Simulation summary

BiGaS3 [Cm, monoclinic]; r2SCAN+rVV10; formation energy from the elements -0.60 eV/atom
Hf4P3N2 [P63/mmc, hexagonal]; DFT-r2SCAN; formation energy from the elements -1.56 eV/atom
BeAs2O6 [P42/mnm, tetragonal]; DFT-r2SCAN; formation energy from the elements -1.55 eV/atom
Co2Be3Si [P4mm, tetragonal]; DFT-r2SCAN; formation energy from the elements -0.25 eV/atom
SrLaAlTiO6 [Pmmm, orthorhombic]; DFT-r2SCAN; formation energy from the elements -3.53 eV/atom
Mn2ThU7N16 [Amm2, orthorhombic]; DFT-r2SCAN; formation energy from the elements -1.47 eV/atom
Hf3Ti9Sn3C8As3 [Pm, monoclinic]; DFT-r2SCAN; formation energy from the elements -0.84 eV/atom
Na2Ho2SnGe3Te8 [Pm, monoclinic]; r2SCAN+rVV10; formation energy from the elements -0.81 eV/atom
Ta3Pd4 [P4/mmm, tetragonal]; DFT-r2SCAN; formation energy from the elements -0.40 eV/atom
Cs2YBiS4 [P2/c, monoclinic]; r2SCAN+rVV10; formation energy from the elements -1.56 eV/atom
GdWO4Cl [C2/m]; DFT-r2SCAN; formation energy from the elements -2.81 eV/atom
Cu4TiTe4 [I-42m]; r2SCANh; formation energy from the elements -0.41 eV/atom